DFT results

rev-vdW-DF2 predicts that MoOF$_{3}$(ads) → MoF$_{3}$(ads) + O(ads) on the Mo(111) surface has a breaking Mo-O bond distance at the TS of 2.69 Å, an absolute value of the transition-state imaginary frequency, frozen slab of 173 cm^-1, a transition-state net Bader charge of the adsorbate of -2.10 e and a ΔZPE‡ (forward) of -0.02 eV.